First-principles data

## FeIr5In4 (P4/mmm), (101) surface, 11.9 Å film
HSE06 results
remark: doubtful: it includes the strain energy of another functional's geometry
specific surface energy: 2.2 J/m²

## InSbTe₂ (R3̄m), (101̄0) surface plane, 3.8 Å slab
HSE06 results
remark: doubtful: it includes the strain energy of another functional's geometry
specific surface energy: 0.3 J/m²

## intermetallic Ir₅Pd (P3̄m1), (101̄0) surface plane, 9.4 Å slab
PET-OMAD-S (machine-learned potential) results
specific surface energy: 2.9 J/m²

## tetragonal scheelite bismuth vanadate (I4₁/a), (101) surface plane, 9.3 Å slab
r2SCAN results
specific surface energy: 0.4 J/m²

## InTe (indium monotelluride) (I4/mcm), (101) surface plane, 10.8 Å slab
MS2 results
remark: doubtful: it includes the strain energy of another functional's geometry
specific surface energy: 0.4 J/m²

## intermetallic HfRhCuZn (F4̄3m), (110) surface plane, 4.4 Å slab
MACE-MPA-0 (machine-learned potential) results
specific surface energy: 1.3 J/m²

## Rh3Cu (P-6m2), (11-20) surface, 6.7 Å film
r2SCAN results
specific surface energy: 2.4 J/m²

## CoCu5Al4 (C2/m), (010) surface, 7.9 Å film
r2SCAN results
specific surface energy: 1.5 J/m²

## NbW3Mo (Fmm2), (010) surface, 9.0 Å film
PBEsol results
specific surface energy: 3.3 J/m²

## scandium bismuth selenide (ScBiSe₃) (P2₁/m), (010) surface plane, 7.9 Å slab
r2SCAN results
specific surface energy: 0.5 J/m²

## fcc gold, (101̄1) surface plane, 12.1 Å slab
TM results
remark: doubtful: it includes the strain energy of another functional's geometry
specific surface energy: 1.2 J/m²
experimental value: Au (Fm-3m): mean surface energy = 1.37 J/m² (measurement temperature uncertain)

## KGaPo₂ (I4/mcm), (101) surface plane, 5.5 Å slab
HSE06 results
specific surface energy: 0.1 J/m²

## Sc₂AsS (R3̄m), (112̄0) surface plane, 7.5 Å slab
r2SCAN results
specific surface energy: 1.3 J/m²

## Ra2AsI (R-3m), (11-20) surface, 9.8 Å film
HSE06 results
specific surface energy: 0.5 J/m²

## In2HfO5 (Cmcm), (001) surface, 5.4 Å film
r²SCAN+D3(BJ) results
specific surface energy: 1.5 J/m²

## intermetallic Mg₄ScZn₅ (P4/mmm), (101) surface plane, 12.8 Å slab
PBEsol results
specific surface energy: 1.2 J/m²

## CaO2 (Pna21), (100) surface, 10.5 Å film
r2SCAN results
specific surface energy: 1.3 J/m²

## titanium zinc nitride (Ti₃Zn₂N) (P4₁32), (001) surface plane, 6.8 Å slab
PET-MAD-S 1.6 (machine-learned potential) results
specific surface energy: 2.4 J/m²

## intermetallic TaNbMoCr (F4̄3m), (110) surface plane, 4.4 Å slab
r2SCAN results
specific surface energy: 2.8 J/m²

## gallium aluminum nitride (Ga₂Al₅N₇) (C2/m), (100) surface plane, 9.1 Å slab
r2SCAN results
remark: doubtful: the cells may differ in a second way, such as a distortion that only some of them made, so their differences needn't come from the stated change
specific surface energy: 1.5 J/m²

## magnesium lanthanum silver silicide (MgLaAgSi₂) (I4̄m2), (100) surface plane, 4.2 Å slab
TM results
remark: doubtful: it includes the strain energy of another functional's geometry
specific surface energy: 1.3 J/m²

## Pb2OF2 (P42/nmc), (100) surface, 16.3 Å film
SevenNet-0 (machine-learned potential) results
specific surface energy: 0.2 J/m²

## CaAl2O4 (P21/m), (010) surface, 3.8 Å film
PET-OMat-S (machine-learned potential) results
specific surface energy: 0.8 J/m²

## calcium palladium indium germanide (Ca₃Pd₂In₃Ge) (P6̄2m), (101̄0) surface plane, 19.7 Å slab
r²SCAN+D3(BJ)-ATM results
specific surface energy: 1.0 J/m²